Calculated properties

PBEsol ΔSCF on r2SCAN+rVV10 geometries run on bare Ir(111) slab, surface Ir atom (bonded to 9 Ir, and to N of the adsorbate; 0.1 Å above the adsorbate-free surface's top heavy atom) beside reacted SiH2(NHtBu)2 (split into C8H20N2Si (on Ir) and 2 × H (on Ir)), coverage = 0.63/nm2 (remark: its lab check passed, but had no case like this; other products may be lower) finished: Ir 4f7/2 core-level binding energy relative to EF (calibrated against one experimental peak) = 60.63 eV, Ir 4f7/2 CLS relative to the substrate component = -0.18 eV